DFT results

| Compound | Functional | Remark | Reaction energy relative to isolated adsorbed species, without coadsorbate interactions [eV] |
|---|---|---|---|
| the reaction HCN* → CN* + H* on Rh(211) | rev-vdW-DF2 | not checked against measurements | -0.35 |